CuCo3S8 in R-3; hybrid DFT (HSE06); calculated spin-resolved band gap (one channel) 1.99 eV